Computed values

Task: estimate the r2SCAN meta-GGA result for SrHgZn in P63/mmc.
Answer: density 7.33 g/cm³, energy above competing phases 23 meV/atom, cohesive energy 1.67 eV/atom and states at Fermi level 0.60 per eV per atom

Task: estimate the DFT (PBE) result for RhPt4Al3 in Pbam.
Answer: volume 14.6 Å³ per atom

Task: estimate the r2SCAN meta-GGA result for sodium bromate in P213.
Answer: electronic permittivity by r2SCAN 2.67

Task: estimate the r2SCAN+U result for Fe5(OH)3F7 in P1.
Answer: computed band gap 2.53 eV

Task: estimate the r2SCAN meta-GGA result for Y2MnO4 in Pbam.
Answer: magnetic moment 0.00 μB per atom

Q: What does r2SCAN meta-GGA give for SrSn3 in R-3m?
A: The magnetic moment is 0.00 μB per atom.

Q: What does r2SCAN meta-GGA give for AuInPb in F-43m?
A: The energy above competing phases is 41 meV/atom.

Q: What does HSE06 hybrid DFT give for aluminum monotelluride in P63/mmc?
A: The computed band gap is 1.42 eV.

Task: estimate the r2SCAN meta-GGA result for NaAl(CO3)2 in R-3.
Answer: volume 9.7 Å³ per atom

Task: estimate the r2SCAN meta-GGA result for GdRu4Sn4Sb2 in I-42m.
Answer: density 9.19 g/cm³, energy above competing phases -4 meV/atom, cohesive energy 4.68 eV/atom and states at Fermi level 0.31 per eV per atom

Task: estimate the r2SCAN meta-GGA result for Th2Ta3O11 in Cm.
Answer: density 8.94 g/cm³, energy above competing phases 112 meV/atom and cohesive energy 7.56 eV/atom

Q: What does DFT (PBE) give for EuCo2Ni2B4 in P-4?
A: The magnetic moment is 0.01 μB per atom.

Q: What does r2SCAN meta-GGA give for EuZnGe in P63/mmc?
A: The formation energy is -0.67 eV per atom.

Task: estimate the an optimally tuned hybrid (PBE-based, with a spin-orbit correction) result for CsSrBr2Cl in Cmcm.
Answer: computed excess of the least direct gap over the band gap, by the optimally tuned hybrid 0.00 eV

Q: What does DFT (PBE) give for TbAuGe in P63mc?
A: The bulk modulus is 93 GPa.

Q: What does r2SCAN+U give for Li2Ni3TiO6 in Fmmm?
A: The computed band gap is 3.06 eV.

Q: What does r2SCAN meta-GGA give for NpPt15Al4 in P4/mmm?
A: The volume is 15.3 Å³ per atom.

Task: estimate the r2SCAN meta-GGA result for Y3RuAl5 in P-62m.
Answer: volume 20.5 Å³ per atom

Task: estimate the r2SCAN meta-GGA result for CaFeGeO5 in C2/c.
Answer: largest atomic moment 3.02 μB, magnetisation 0.00 T and lead of parallel spins over the best other order -33 meV per magnetic atom

Task: estimate the DFT (PBE) result for Si2N2ICl in Pc.
Answer: formation energy -0.94 eV per atom

Task: estimate the r2SCAN+rVV10 result for Si16Sb8As30Te9 in P-3.
Answer: formation energy -0.07 eV per atom

Task: estimate the PBEsol+DMFT at 600 K with a fixed double counting result for Fe4B in P4/mbm (double counting: fixed, kelvin: 600).
Answer: magnetic ions' share of the states at the poorer edge of the gap by DMFT, taken as 0 if there is no gap or a wide band sets it 0.0 %

Q: What does r2SCAN+U give for La2FeVO6 in P21/c?
A: The volume is 12.2 Å³ per atom.

Task: estimate the r2SCAN+U result for AgCrF7 in Imma.
Answer: volume 15.0 Å³ per atom